First-principles data

When trigonal ordered Ba0.5Ca0.5Al2 (P-3m1, #164) is calculated with r²SCAN, the average volume per atom is 23.6 Å3/atom.